First-principles data

Ta-Ir compound TaIr [Pmma, #51], Pt_Ir (site 2 of 2), 1 of 12 replaced
functional: r²SCAN
lattice constant a: 13.78 Å
lattice constant b: 2.856 Å
lattice constant c: 4.839 Å
mean distance from the doped site to its 12 nearest neighbours: 2.827 Å
change in volume per atom: 0.088 %

beryllium vanadium oxide BeV2O6 [C2, #5]
functional: HSE
lattice constant a: 9.277 Å
lattice constant b: 3.653 Å
lattice constant c: 6.361 Å

Pt2Cu3 [P42/m], Ga substituting for Pt, 1 in 12
functional: r²SCAN
lattice constant a: 5.860 Å
lattice constant c: 3.804 Å
mean distance from the doped site to its 12 nearest neighbours: 2.663 Å
change in volume per atom: -0.273 %

Ca4ZnAl [P4/mmm]
functional: r²SCAN
lattice constant a: 3.725 Å
lattice constant c: 13.31 Å
density: 2.271 g/cm³
mean distance to the nearest neighbour: 3.189 Å
shortest distance between two atoms: 3.165 Å

Y-Ni-Ga compound Y2Ni2Ga [Immm, #71], Pt_Ni, 1 of 12 replaced
functional: r²SCAN
lattice constant a: 4.198 Å
lattice constant b: 5.345 Å
lattice constant c: 8.275 Å
mean distance from the doped site to its 10 nearest neighbours: 2.845 Å
change in volume per atom: 1.136 %

Sr2CaPt7Al2 [C2/m], Ge substituting for Al, 1 in 6
functional: r²SCAN
lattice constant a: 9.691 Å
lattice constant b: 5.595 Å
lattice constant c: 8.988 Å
mean distance from the doped site to its 6 nearest neighbours: 2.495 Å
change in volume per atom: 0.172 %

gallium sulfide Ga3S4 [C2/m, #12]
functional: rev-vdW-DF2
lattice constant a: 6.221 Å
lattice constant b: 3.576 Å
lattice constant c: 11.96 Å
density: 4.282 g/cm³
mean distance to the nearest neighbour: 2.422 Å
mean distance from Ga to its 3 nearest neighbours: 2.407 Å

ordered In0.6Al0.4As0.4Sb0.6 [Cm, #8], Zn_Al (site 2 of 2), 1 of 6 replaced
functional: r²SCAN
lattice constant a: 7.526 Å
lattice constant b: 4.359 Å
lattice constant c: 18.36 Å
mean distance from the doped site to its 4 nearest neighbours: 2.621 Å
change in volume per atom: -0.987 %

Ba-Ni-Cu compound Ba6NiCu [P-31c, #163], Au_Ni, 1 of 4 replaced
functional: r²SCAN
lattice constant a: 7.884 Å
lattice constant c: 15.14 Å
mean distance from the doped site to its 6 nearest neighbours: 3.266 Å
change in volume per atom: 1.317 %

In5GaSe3S3 [P3m1], Si substituting for Ga, 1 in 4
functional: r2SCAN+D3(BJ)
lattice constant a: 3.911 Å
lattice constant c: 24.59 Å
mean distance from the doped site to its 4 nearest neighbours: 2.442 Å
change in volume per atom: 0.180 %

zinc chromium aluminum sulfide ZnCrAlS4 [Imma, #74], Si_Al, 1 of 4 replaced
functional: r²SCAN
lattice constant a: 7.065 Å
lattice constant b: 7.055 Å
lattice constant c: 9.989 Å
mean distance from the doped site to its 6 nearest neighbours: 2.382 Å
change in volume per atom: -0.615 %

Ir-Co compound Ir3Co [Imm2, #44], Mn_Co, 1 of 9 replaced
functional: GGA-PBEsol
lattice constant a: 2.694 Å
lattice constant b: 8.554 Å
lattice constant c: 4.633 Å
mean distance from the doped site to its 12 nearest neighbours: 2.660 Å
change in volume per atom: -0.071 %